With B2GP-PLYP-D3(BJ)//ωB97X-D3(BJ), we obtain for the gas-phase dissociative ionization e⁻ + CCl → C⁺ + Cl + 2 e⁻ (remark: not checked against measurements) a 0 K thermochemical threshold energy of 15.35 eV.
Calculations on the gas-phase dissociative electron attachment e⁻ + MoBr2(CO)2 → MoBr(CO)2⁻ + Br with PBE0-D3(BJ)//ωB97X-D3(BJ) (remark: not checked against measurements) yield a 0 K thermochemical threshold energy of 0.98 eV.